Calculated properties

Task: estimate the SevenNet-0 (machine-learned potential) result for lithium hexafluoroplumbate(IV) (Li₂PbF₆) (P3̄1m).
Answer: lowest ω_opt(Γ) (< 0 if imaginary) 132.3 cm⁻¹

Task: estimate the PET-OMat-S (machine-learned potential) result for the tantalum nickel silicide TaNi₆Si (P4/mmm).
Answer: lowest ω_opt(Γ) (< 0 if imaginary) 130.4 cm⁻¹

Task: estimate the MACE-MPA-0 (machine-learned potential) result for Cd₅MgS₃Te₃ (Cm).
Answer: lowest ω_opt(Γ) (< 0 if imaginary) 30.04 cm⁻¹

Q: What does rVV10 give for C₂₈H₁₀F₈Te₄ (P2₁/c)?
A: The lowest ω_opt(Γ) (< 0 if imaginary) is 12.46 cm⁻¹.

Task: estimate the PET-OMat-S (machine-learned potential) result for LaPt₂GeSb (P4/nmm).
Answer: lowest ω_opt(Γ) (< 0 if imaginary) -37.16 cm⁻¹

Q: What does DFT-PBEsol give for the rhodium boride Rh₂B₃ (P6₃/mmc)?
A: The lowest ω_opt(Γ) (< 0 if imaginary) is 103.3 cm⁻¹.

Task: estimate the MACE-MPA-0 (machine-learned potential) result for the magnesium lanthanum tantalum oxide Mg₂LaTaO₆ (R3).
Answer: lowest ω_opt(Γ) (< 0 if imaginary) 112.5 cm⁻¹

Task: estimate the MACE-MPA-0 (machine-learned potential) result for the lead zirconium oxide Pb₂ZrO₆ (P3̄m1).
Answer: lowest ω_opt(Γ) (< 0 if imaginary) 75.53 cm⁻¹

Q: What does SevenNet-0 (machine-learned potential) give for the Pd-Au-Cu-Sn compound Pd₆AuCu₂Sn₃ (Pmmm) (-2.25% biaxial strain in the (010) plane, other dimensions held)?
A: The lowest ω_opt(Γ) (< 0 if imaginary) is 30.60 cm⁻¹.

Q: What does DFT (LDA) give for orthorhombic SiSe2 (Ibam) (+3% biaxial strain in the (001) plane, other dimensions held)?
A: The lowest ω_opt(Γ) (< 0 if imaginary) is 38.02 cm⁻¹.

Q: What does MACE-MPA-0 (machine-learned potential) give for the Hf-Pt-Ru compound Hf₂Pt₃Ru₃ (Pmmm)?
A: The lowest ω_opt(Γ) (< 0 if imaginary) is 82.50 cm⁻¹.

Task: estimate the MACE-MPA-0+D3(BJ) (machine-learned potential) result for C₃H₅N₃O₈ (Cmc2₁) (at 4 GPa).
Answer: lowest ω_opt(Γ) (< 0 if imaginary) -44.87 cm⁻¹

Task: estimate the rVV10 result for carbon disulphide (CS₂) (Pnma) (at 1 GPa).
Answer: lowest ω_opt(Γ) (< 0 if imaginary) 31.01 cm⁻¹

Task: estimate the PET-OMat-S (machine-learned potential) result for the Cr-Re compound Cr₅Re₂ (I4/mmm).
Answer: lowest ω_opt(Γ) (< 0 if imaginary) 94.58 cm⁻¹

Q: What does MACE-MPA-0 (machine-learned potential) give for the lutetium copper tin selenide Lu₃CuSnSe₇ (P6₃) (remark: doubtful)?
A: The lowest ω_opt(Γ) (< 0 if imaginary) is 20.23 cm⁻¹.

Q: What does PET-OMat-S (machine-learned potential) give for the Ni-Pd-Co-In compound Ni₂Pd₄Co₃In₃ (P3m1)?
A: The lowest ω_opt(Γ) (< 0 if imaginary) is 30.22 cm⁻¹.

Task: estimate the r²SCAN+rVV10 result for germanium carbide (GeC) (P6₃/mmc).
Answer: lowest ω_opt(Γ) (< 0 if imaginary) 51.83 cm⁻¹

Task: estimate the PET-MAD-S 1.6 (machine-learned potential) result for the Pd-Cd compound Pd₄Cd₅ (C2/m).
Answer: lowest ω_opt(Γ) (< 0 if imaginary) 61.46 cm⁻¹

Q: What does PET-OMAD-S (machine-learned potential) give for Sr₄GeSeCl₂ (P2/m)?
A: The lowest ω_opt(Γ) (< 0 if imaginary) is 50.28 cm⁻¹.

Q: What does PET-OMat-S (machine-learned potential) give for the Ta-Co-Ti compound TaCo₆Ti₅ (Cmmm)?
A: The lowest ω_opt(Γ) (< 0 if imaginary) is 103.5 cm⁻¹.

Q: What does GFN1-xTB (tight binding) give for hexagonal diamond (carbon)?
A: The lowest ω_opt(Γ) (< 0 if imaginary) is 522.2 cm⁻¹.

Task: estimate the DFT-PBEsol result for the Hf-Nb-Zn compound HfNbZn₆ (P4/mmm).
Answer: lowest ω_opt(Γ) (< 0 if imaginary) 104.6 cm⁻¹

Q: What does PET-MAD-S 1.6 (machine-learned potential) give for the barium molybdenum selenide BaMoSe₃ (Pm3̄m)?
A: The lowest ω_opt(Γ) (< 0 if imaginary) is 41.96 cm⁻¹.

Q: What does DFT-PBEsol give for CsKH2I4 (I422)?
A: The lowest ω_opt(Γ) (< 0 if imaginary) is 19.73 cm⁻¹, the average high-frequency dielectric constant is 3.491, the direction-averaged n(0) is 1.868 and the birefringence Δn (ne − no) is -0.278.